First-principles data

crystal & space group & theory & remark & ΔE relative to Aea2 [meV atom⁻¹] \\
\hline
cubic sulfur dioxide (SO$_2$) & Fm-3m & DFT (LDA) & doubtful: it includes the strain energy of another functional's geometry & 1261 \\